First-principles data

cubic BN (F-43m, no. 216), C_N–C_N center, charge -1, spin 1/2, about C2v symmetry, nucleus: B with 2 N at 1.55 Å and 2 C at 1.62 Å, 1.62 Å from the atom with the most spin
functional: HSE06
remark: in a test radical the isotropic part was over 25% off the all-electron value
principal ¹¹B hyperfine value (smallest in size): 9.14 MHz
principal ¹¹B hyperfine value (middle in size): -37.2 MHz
principal ¹¹B hyperfine value (largest in size): -40.3 MHz
core-polarization part of the isotropic ¹¹B hyperfine coupling: -20.1 MHz

HfSiO4 (I41/amd), B on Si's site next to interstitial H, charge -1, spin 1/2, about C1 symmetry, nucleus: B with 3 O at 1.44 to 1.48 Å, part of the defect and with the most spin
functional: HSE06
remark: this charge is never the stable one; in a test radical the isotropic part was over 25% off the all-electron value
principal ¹¹B hyperfine value (smallest in size): 193 MHz
principal ¹¹B hyperfine value (middle in size): 194 MHz
principal ¹¹B hyperfine value (largest in size): 281 MHz
core-polarization part of the isotropic ¹¹B hyperfine coupling: -31.7 MHz